First-principles data

TiTaO4 (space group I-4m2, #119) / LAK / density of states within about 0.2 eV of the Fermi level: 0.333 states/eV per atom / spin polarisation near the Fermi level: 80.35 % / largest spin moment on one atom: 0.701 μB
HfTiSi2 (space group Pmc21, #26), under uniaxial strain of -1.2% in the [100] direction / LDA (VWN) / density of states within about 0.2 eV of the Fermi level: 0.293 states/eV per atom
copper indium telluride (CuInTe2) (space group R-3m, #166) / GGA-PBEsol / density of states within about 0.2 eV of the Fermi level: 0.608 states/eV per atom / mean Fermi velocity: 6.485 10⁵ m/s
GdLaPd4 (space group F-43m, #216), under biaxial strain of +2% in the (001) plane / r²SCAN (remark: doubtful) / density of states within about 0.2 eV of the Fermi level: 0.327 states/eV per atom / spin polarisation near the Fermi level: 9.90 %
Mg4OsN4 (space group P-43m, #215) / LAK (remark: doubtful) / density of states within about 0.2 eV of the Fermi level: 0.479 states/eV per atom
nickel dioxide (NiO2) (space group Cmcm, #63) / GGA-PBE / density of states within about 0.2 eV of the Fermi level: 0.591 states/eV per atom
Ir2GaBi (space group P-6m2, #187) / GGA-PBE / density of states within about 0.2 eV of the Fermi level: 0.448 states/eV per atom / mean Fermi velocity: 6.137 10⁵ m/s
TaMoSe4 (space group P2/m, #10), at 0.5 GPa / LDA (VWN) / density of states within about 0.2 eV of the Fermi level: 0.534 states/eV per atom
PdPb2 (space group I4/mcm, #140), +3% axial strain along [001] at fixed cross-section / r²SCAN / density of states within about 0.2 eV of the Fermi level: 0.510 states/eV per atom
MoSi (space group Cmmm), on the lattice of TiSi / revPBE / density of states within about 0.2 eV of the Fermi level: 0.934 states/eV per atom
BAlPSb (space group Pmm2, #25) / r²SCAN / density of states within about 0.2 eV of the Fermi level: 0.272 states/eV per atom / mean Fermi velocity: 6.026 10⁵ m/s
Hf2MoSi6 (space group I4/mmm, #139), using the W2MoSi6 cell parameters / r²SCAN / density of states within about 0.2 eV of the Fermi level: 0.451 states/eV per atom
WMoCu3Al3 (space group Pmm2, #25), under uniaxial strain of +0.8% in the [100] direction / LDA / density of states within about 0.2 eV of the Fermi level: 0.515 states/eV per atom
Pt3Pd3GeSi2 (space group Amm2, #38), under biaxial strain of +1.2% in the (001) plane / GGA-PBEsol / density of states within about 0.2 eV of the Fermi level: 0.199 states/eV per atom / energy relative to the unstrained cell: 1.381 meV/atom / mean in-plane stress, positive in tension: 1.445 GPa
half-Heusler DyPtBi / LDA (VWN) / density of states within about 0.2 eV of the Fermi level: 3.725 states/eV per atom / mean Fermi velocity: 0.430 10⁵ m/s / spin polarisation near the Fermi level: -94.52 % / largest spin moment on one atom: 4.747 μB
LaAg2In (space group Fm-3m) / LDA / density of states within about 0.2 eV of the Fermi level: 0.422 states/eV per atom / mean Fermi velocity: 6.146 10⁵ m/s
Ta2Nb2AsP3 (space group Pmm2, #25), under uniaxial strain of -2.4% in the [100] direction / optB86b-vdW (remark: doubtful: the k-mesh, or the interpolation on it, may be too coarse) / density of states within about 0.2 eV of the Fermi level: 0.127 states/eV per atom
PtPdNi2Si4 (space group Pm, #6) / GGA-PBE / density of states within about 0.2 eV of the Fermi level: 0.335 states/eV per atom
Al4Se3Te3 (space group P2/m, #10) / PBE+D3(BJ) / density of states within about 0.2 eV of the Fermi level: 0.172 states/eV per atom
ThRu3Si2 (space group P6/mmm), +3% biaxial strain in the (11-20) plane / GGA-PBEsol / density of states within about 0.2 eV of the Fermi level: 0.760 states/eV per atom / energy relative to the unstrained cell: 31.11 meV/atom / mean in-plane stress, positive in tension: 9.499 GPa
SnSi2 (space group I4/mmm, #139) / GGA-PBE / density of states within about 0.2 eV of the Fermi level: 0.469 states/eV per atom / mean Fermi velocity: 11.80 10⁵ m/s / energy relative to the I-4m2 structure: 234.0 meV/atom
TlNa2 (space group P6/mmm, #191) / PW91 (remark: doubtful) / density of states within about 0.2 eV of the Fermi level: 0.596 states/eV per atom / mean Fermi velocity: 4.714 10⁵ m/s
NbZr2CGe2 (space group I-4m2, #119) / GGA-PBEsol (remark: doubtful) / density of states within about 0.2 eV of the Fermi level: 0.650 states/eV per atom
HfNiGeSi (space group Pm), on the lattice of TiNiGeSi / optB88-vdW / density of states within about 0.2 eV of the Fermi level: 0.477 states/eV per atom
SrNbO3 (space group I4/mcm), at 5 GPa / GGA-PBE / density of states within about 0.2 eV of the Fermi level: 0.255 states/eV per atom / enthalpy relative to the Pm-3m structure: -7.57 meV/atom
SnSiTe (space group P4/nmm), +0.8% biaxial strain in the (001) plane / r²SCAN+rVV10 / density of states within about 0.2 eV of the Fermi level: 0.377 states/eV per atom / mean in-plane stress, positive in tension: 1.080 GPa
L10 MnGa / LAK / density of states within about 0.2 eV of the Fermi level: 0.508 states/eV per atom / mean Fermi velocity: 5.284 10⁵ m/s / spin polarisation near the Fermi level: -14.58 % / largest spin moment on one atom: 3.007 μB
MnNiSe2 (space group R-3m) / optB88-vdW (remark: doubtful) / density of states within about 0.2 eV of the Fermi level: 0.300 states/eV per atom / mean Fermi velocity: 4.164 10⁵ m/s / spin polarisation near the Fermi level: 57.70 % / largest spin moment on one atom: 3.858 μB
alpha-zirconium monosilicide (space group Pnma, #62), under biaxial strain of -2.4% in the (001) plane / GGA-PBE / density of states within about 0.2 eV of the Fermi level: 0.272 states/eV per atom
AuZn (space group R-3m) / vdW-DF-cx / density of states within about 0.2 eV of the Fermi level: 0.292 states/eV per atom
AgCu (space group P4/mmm, #123), under uniaxial strain of -3% in the [001] direction / LDA / density of states within about 0.2 eV of the Fermi level: 0.284 states/eV per atom / mean Fermi velocity: 10.34 10⁵ m/s
PbFeO2 (space group P4/mmm, #123) / GGA-PBEsol / density of states within about 0.2 eV of the Fermi level: 0.544 states/eV per atom / mean Fermi velocity: 3.168 10⁵ m/s / spin polarisation near the Fermi level: -71.80 % / largest spin moment on one atom: 2.942 μB